First-principles data

PET-OMat-S (machine-learned potential) run on fluorite-type AuGa2, (110) facet, film thickness 11.0 Å finished: surface energy = 0.65 J/m2
DFT (LDA) run on ordered AlP0.5As0.5 in No. 160, (11-20) facet, film thickness 5.9 Å (remark: doubtful: it includes the strain energy of another functional's geometry) finished: surface energy = 1.03 J/m2